With r2SCAN meta-GGA, we obtain for H_O in low-density a-InGaZnO₄ (5.24 g/cm³) (total charge 0, r(Ga–H) = 1.55 Å, r(H···O) = 2.69 Å to the nearest O) (remark: a learned potential made the glass) a net Bader charge of H of -0.40 e.
With r2SCAN meta-GGA, we obtain for hydrogen interstitial defect in amorphous In-Ga-Zn oxide of metal composition In:Ga:Zn = 5:1:6 (total charge 0, r(Ga–H) = 1.78 Å, r(H···O) = 1.94 Å to the nearest O) (remark: a learned potential made the glass) a net Bader charge of H of -0.12 e.